Simulation summary

Compound & Case & Theory & Remark & Result \\
\hline
amorphous gallium-zinc oxide (1:1 Ga:Zn) & Ga atom (bonded to 4 O; 3.30 Å from the defect) at an O vacancy (charge +2; the missing O was bonded to 2 Ga and 1 Zn; nearest metals Ga at 1.9 Å, Zn at 2.0 Å, Ga at 2.7 Å, Ga at 3.3 Å and Zn at 3.4 Å) & LAK on r2SCAN geometries & such values missed their lab check; a learned potential made the glass & ⁷¹Ga C_Q 13.8 MHz \\
amorphous In-Ga oxide (In:Ga = 1:2) & Ga atom (bonded to 5 O at 1.85 to 2.11 Å) (the higher in coupling of 2 such), defect-free, quenched sample 3 & LAK on r2SCAN geometries & such values missed their lab check; a learned potential made the glass & ⁷¹Ga C_Q 24.7 MHz \\
amorphous indium-gallium oxide (1:1 In:Ga) & Ga atom (bonded to 4 O; 3.04 Å from the defect) at an O vacancy (charge 0; the missing O was bonded to 3 In and 1 Ga; nearest metals In at 1.7 Å, Ga at 1.8 Å, In at 2.2 Å, In at 2.6 Å and Ga at 3.0 Å) & HSE06 on r2SCAN geometries & such values missed their lab check; a learned potential made the glass; the sign means little, as η is near 1 & ⁷¹Ga C_Q -25.9 MHz \\
amorphous Ga-Zn oxide (Ga:Zn = 5:1) & Ga atom (bonded to 4 O; 3.80 Å from the defect) at an O vacancy holding one H (charge -1; as H on metal; the missing O was bonded to 2 Ga and 1 Zn; nearest metals Ga at 1.4 Å, Ga at 1.8 Å, Zn at 2.8 Å, Ga at 3.2 Å and Ga at 3.3 Å) & LAK on r2SCAN geometries & such values missed their lab check; a learned potential made the glass; metals trap two of the electrons & ⁷¹Ga C_Q 19.3 MHz \\
amorphous Ga2O3 & Ga atom (bonded to 4 O at 1.80 to 1.83 Å), defect-free, melt-quenched sample 7 & r2SCAN with semicore states & such values missed their lab check; a learned potential made the glass & ⁷¹Ga C_Q 14.8 MHz \\
amorphous gallium-zinc oxide (2:1 Ga:Zn) & Ga atom (bonded to 4 O at 1.82 to 1.88 Å) (the highest in coupling of 4 such), defect-free, melt-quenched sample 3 & r2SCAN with semicore states & such values missed their lab check; a learned potential made the glass & ⁷¹Ga C_Q 20.2 MHz \\
amorphous indium-gallium oxide (1:5 In:Ga) & Ga atom (bonded to 5 O; 1.87 Å from the defect) at an O vacancy (charge +2; the missing O was bonded to 3 Ga; nearest metals Ga at 1.9 Å, Ga at 1.9 Å, Ga at 2.0 Å, Ga at 3.5 Å and Ga at 3.6 Å) & r2SCAN & such values missed their lab check; a learned potential made the glass & ⁷¹Ga C_Q -24.3 MHz; η (EFG) 0.85 \\
In-Ga-Zn oxide (amorphous, 1:4:1 metal atomic ratio) & Ga atom (with a share of the trapped electrons; neighbours O at 1.93, 1.95 and 2.14 Å; H at 1.80 Å; nearest metal Ga at 2.47 Å; 1.28 Å from the defect) at an O vacancy holding one H (charge -1; as H on metal; the missing O was bonded to 2 Ga and 1 Zn; nearest metals Ga at 1.3 Å, Ga at 1.7 Å, Zn at 2.1 Å, Ga at 3.0 Å and Ga at 3.5 Å) & r2SCAN & such values missed their lab check; a learned potential made the glass; metals trap two of the electrons, and in HSE06 such forms are almost never as stable as charge +1 & ⁷¹Ga C_Q 11.0 MHz; η (EFG) 0.57 \\
In-Ga-Zn oxide (amorphous, 1:3:2 metal atomic ratio) & Ga atom (bonded to 5 O; to 4 O without the defect; 3.80 Å from the defect) at an O vacancy with one H 3.6 Å away (charge -1; as H on metal; the missing O was bonded to 1 Ga and 3 Zn; the metals nearest to the vacant site are Zn at 1.2 Å, Ga at 1.6 Å, Zn at 2.4 Å, Ga at 3.0 Å and Ga at 3.5 Å) & HSE06 on r2SCAN geometries & such values missed their lab check; a learned potential made the glass; metals trap two of the electrons, and in HSE06 such forms are almost never as stable as charge +1 & ⁷¹Ga C_Q -23.6 MHz \\
In-Ga-Zn oxide (amorphous, 3:2:1 metal atomic ratio) & Ga atom (bonded to 5 O; to 4 O without the defect; 3.65 Å from the defect) at interstitial H (charge -1; as a hydroxyl; nearest metals Ga at 2.4 Å, Ga at 2.5 Å, In at 2.6 Å, In at 2.9 Å and Ga at 3.3 Å) & LAK on r2SCAN geometries & such values missed their lab check; a learned potential made the glass; metals trap two of the electrons, and in HSE06 such forms are almost never as stable as charge +1 & ⁷¹Ga C_Q -13.1 MHz \\